SevenNet-l3i5+D3(BJ) (machine-learned potential) run on high-temperature Ru2Ge3, tungsten on the ruthenium site (W_Ru) (site 1 of 3), 1 of 16 replaced finished: substitution energy = 1.31 eV
r²SCAN run on LiBa2ReN4 (space group P21/m, monoclinic), tungsten on the rhenium site (W_Re), 1 of 4 replaced (remark: doubtful: two programs disagree under PBEsol) finished: substitution energy = 0.88 eV
MACE-MPA-0 (machine-learned potential) run on GaAs (space group P42/mnm, tetragonal), tin on the arsenic site (Sn_As), 1 of 16 replaced finished: substitution energy = 1.04 eV
r²SCAN run on LiNbO3-type ZnGeO3 (space group R3c), Fe substituting for Ge, 1 in 8 finished: substitution energy = 1.68 eV
SCAN+rVV10 run on hexagonal WO3 (space group P63/mcm, hexagonal), sulfur on the oxygen site (S_O) (next to 1 W), 1 of 18 replaced (remark: doubtful: it includes the strain energy of another functional's geometry) finished: substitution energy = 3.30 eV
WC run on In2GeSiO7 (space group Cm, monoclinic), scandium on the indium site (Sc_In), 1 of 6 replaced (remark: doubtful: it includes the strain energy of another functional's geometry) finished: substitution energy = -5.48 eV
PET-OMat-S (machine-learned potential) run on Ti5CuSb2 (space group C2/c, monoclinic), zinc on the copper site (Zn_Cu), 1 of 4 replaced finished: substitution energy = -0.38 eV
r²SCAN+rVV10 run on Y5S7 (space group C2/m, monoclinic), phosphorus on the sulfur site (P_S) (site 2 of 4), 1 of 21 replaced finished: substitution energy = 1.98 eV
HSE06 run on rock-salt YN, iridium on the yttrium site (Ir_Y), 1 of 16 replaced (remark: doubtful: it includes the strain energy of another functional's geometry) finished: substitution energy = 5.52 eV
PBEsol run on Zr2AuAg (space group I4/mmm, tetragonal), cadmium on the gold site (Cd_Au), 1 of 8 replaced finished: substitution energy = 0.84 eV
SevenNet-0 (machine-learned potential) run on CaY3Ni8 (space group Cm, monoclinic), zinc on the nickel site (Zn_Ni) (site 3 of 4), 1 of 24 replaced finished: substitution energy = 0.15 eV
r²SCAN run on LaHf2Pd9 (space group P4/mmm, tetragonal), gold on the palladium site (Au_Pd) (site 1 of 4), 1 of 18 replaced finished: substitution energy = 0.76 eV
HSE06 run on NbMo5 (space group C2/m, monoclinic), hafnium on the niobium site (Hf_Nb), 1 of 6 replaced (remark: doubtful) finished: substitution energy = 0.32 eV
r²SCAN+SOC run on Y3SeS2 (space group P-3m1, trigonal), scandium on the yttrium site (Sc_Y) (next to 6 S), 1 of 12 replaced finished: substitution energy = 0.51 eV
GAM run on MoSi2-type Ti2Pd, vanadium on the palladium site, 1 of 9 replaced (remark: doubtful: it includes the strain energy of another functional's geometry) finished: substitution energy = 1.33 eV
rVV10 run on LaFBrI (space group R3m, rhombohedral), tellurium on the iodine site (Te_I), 1 of 7 replaced finished: substitution energy = 2.58 eV
PET-MAD-S 1.6 (machine-learned potential) run on Ni6AuIn3Sn2 (space group Pmm2, orthorhombic), silicon on the tin site (Si_Sn) (site 1 of 2), 1 of 4 replaced finished: substitution energy = 0.01 eV
mBEEF run on MgCd6ZnSe8 (space group I-4m2), S substituting for Se (next to 3 Cd and 1 Mg), 1 in 16 (remark: doubtful: it includes the strain energy of another functional's geometry) finished: substitution energy = -0.21 eV
MS-PBEl run on kotulskite (PdTe) (space group P63/mmc, hexagonal), hafnium on the palladium site (Hf_Pd), 1 of 16 replaced (remark: doubtful: it includes the strain energy of another functional's geometry) finished: substitution energy = -0.22 eV
r²SCAN run on LT-TiPtGe, gold on the titanium site (Au_Ti), 1 of 8 replaced finished: substitution energy = 4.43 eV
PBEsol run on LaPd4Ge2 (space group P42/mnm), Al substituting for Ge, 1 in 8 finished: substitution energy = -0.06 eV
PBEsol run on Nb2S (space group C2/m, monoclinic), chlorine on the sulfur site (Cl_S) (site 1 of 2), 1 of 12 replaced finished: substitution energy = 1.60 eV
HSE06 run on La2Fe2Al2C (space group C2/m, monoclinic), potassium on the lanthanum site (K_La), 1 of 8 replaced finished: substitution energy = 3.44 eV
PBEsol run on HfCuSn (space group P63mc, hexagonal), zirconium on the hafnium site (Zr_Hf), 1 of 12 replaced finished: substitution energy = -0.38 eV
r²SCAN+D3(BJ) run on In3Te4 (space group R-3m, rhombohedral), bismuth on the indium site (Bi_In) (site 1 of 2), 1 of 12 replaced finished: substitution energy = 0.69 eV
PBEsol run on ScAl2CNO (space group R-3m, rhombohedral), lanthanum on the scandium site (La_Sc) (next to 6 C), 1 of 6 replaced finished: substitution energy = 3.30 eV
SOGGA run on HfVF6 (space group Fm-3m, cubic), niobium on the vanadium site (Nb_V), 1 of 4 replaced (remark: doubtful: it includes the strain energy of another functional's geometry) finished: substitution energy = 2.14 eV
PBEsol run on D024 TiPt3 (space group P63/mmc, hexagonal), indium on the titanium site (In_Ti) (site 1 of 2), 1 of 8 replaced finished: substitution energy = 2.36 eV
PBEsol run on Co2Al3 (space group I4/mmm, tetragonal), zinc on the cobalt site (Zn_Co), 1 of 10 replaced finished: substitution energy = 1.54 eV
PET-OMat-S (machine-learned potential) run on RbLiZnO2 (space group C2/m, monoclinic), indium on the zinc site (In_Zn), 1 of 6 replaced finished: substitution energy = 1.21 eV
r²SCAN run on Ag4Sn2Se5 (space group C2/m), Bi substituting for Sn, 1 in 6 finished: substitution energy = -0.03 eV
r²SCAN+D3(BJ)-ATM run on 1T-TiTe2 (space group P-3m1, trigonal), bismuth on the titanium site (Bi_Ti), 1 of 9 replaced finished: substitution energy = 2.83 eV